DFT results

DFT (PBEsol) gives orthorhombic cesium bromide CsBr3 in Pnma a volume of 38.5 Å³ per atom.

r2SCAN+rVV10 predicts that a neutral Ni-on-Co antisite (next to 6 Co and 6 Ni) in trigonal Co-Ni compound Co7Ni2 in P-31m (27-atom host supercell) has a density of states within about 0.4 eV of the Fermi level of 0.930 states/eV per atom, a spin polarisation near the Fermi level of -67.64 %, a net spin moment of the cell of 41.08 μB and a largest spin moment on one atom of 2.006 μB.

BLYP gives a film with its surfaces parallel to the (110) planes of Ti-W-Zn compound Ti3W2Zn (approx. thickness 9 Å, V instead of the outermost Ti) a work function of 3.88 eV.

DD-PBE0 predicts that Se substituting for C (site 2 of 2) in AgC2N3 in Pnma (1 in 16) (remark: doubtful) has a calculated widest gap near the Fermi level of 3.049 eV.

hybrid DFT (HSE06) gives a neutral Ag self-interstitial in trigonal potassium silver ruthenium fluoride KAgRuF6 in P312 (27-atom host supercell) (remark: doubtful) a calculated widest gap near the Fermi level of 1.498 eV.

DFT (r2SCAN) predicts that Zr substituting for Sr (site 1 of 2) in Sr2IrZn in R3m (1 in 14) has a substitution energy of 0.41 eV.

DFT (r2SCAN) predicts that monoclinic ordered Sn0.25Ge0.75Se0.375S0.125Te0.5 in Pm (remark: doubtful) has a hole mass (harmonic mean over directions) of 0.065 m_e.

DFT (PBEsol) predicts that the (100) tetragonal Rh-Ga compound Rh3Ga surface in I4/mmm (t_film = 5.7 Å) has a work function of 4.97 eV.

DFT (r2SCAN) predicts that the (001) tetragonal tin germanide SnGe2 surface in I41/amd (H-capped slab of thickness 13.5 Å) has an electron affinity of 4.10 eV.

RS-DDH gives alpha-Ga4GeO8 a calculated widest gap near the Fermi level of 5.230 eV and a calculated gap between filled and empty levels of 5.230 eV.

DFT-LDA predicts that Hf2ZrCo in Cmc21 (remark: doubtful: it includes the strain energy of another functional's geometry) has an energy of mixing from Zr3Co and Hf3Co in the Cmcm structure of 2.143 meV/atom.

DFT-LDA gives trigonal titanium molybdenum chromium nitride Ti2Mo5CrN8 in P3m1 (remark: doubtful: it includes the strain energy of another functional's geometry) a formation energy of -1.09 eV per atom.

EAM (force field) gives monoclinic Pd-Au compound Pd3Au7 in C2/m a shear modulus (Hill average) of 34.18 GPa, a Young's modulus (Hill average) of 96.24 GPa and a Poisson's ratio (Hill average) of 0.408.

DFT (PBEsol) predicts that the (001) surface of CoGa2 in Cmcm (6.9 Å film) has a work function of 4.52 eV.

DFT (r2SCAN) predicts that orthorhombic scandium sulfide Sc2S3 in Fddd has a formation energy of -2.24 eV per atom. In experiments on it, the formation enthalpy is -1171.5 kJ/mol, or -2.4284 eV/atom (298 K).

HSEsol predicts that Y substituting for Ti in C15 TiCo2 in Fd-3m (1 in 8) has a density of states within about 0.4 eV of the Fermi level of 0.873 states/eV per atom.